Computed values

A Ga atom (with a share of the trapped electrons; neighbours O at 1.85, 1.88 and 1.95 Å; nearest metal In at 2.96 Å; 3.04 Å from the defect) at interstitial H (charge -1; as a hydroxyl; nearest metals Ga at 2.3 Å, In at 2.6 Å, In at 2.8 Å, Ga at 3.0 Å and In at 3.3 Å) in amorphous In-Ga oxide (In:Ga = 3:1) was studied in HSE06 ΔSCF on r2SCAN geometries (remark: not checked against measurements; a learned potential made the glass; the structure isn't a minimum in HSE06; it may ionize in a larger cell; metals trap two of the electrons, and in HSE06 such forms are almost never as stable as charge +1; includes a lasting rearrangement of the glass; without the cell's charged background, about 0.2 eV higher per unit of positive charge), where its Ga 2p chemical shift in binding energy, referenced to the average of all Ga sites in the defect-free film equals -0.99 eV.

A surface Ge atom (bonded to 2 Si and Ge, and to Hf of the adsorbate; 0.2 Å below the adsorbate-free surface's top heavy atom) beside intact adsorbed Hf(NMe2)4 on p(2×2) asymmetric-dimer phase of clean Si0.5Ge0.5(100) (areal coverage of 0.82 per square nanometer) was studied in r2SCAN+rVV10 (remark: one random arrangement of the alloy; a bond of the surface opens), where its shortest Ge-Si bond distance equals 2.43 Å, its longest Ge–Si bond length equals 2.46 Å, its r(Ge-Ge) equals 2.48 Å and its interatomic distance of the Ge-Hf bond (substrate to adsorbate) equals 3.04 Å.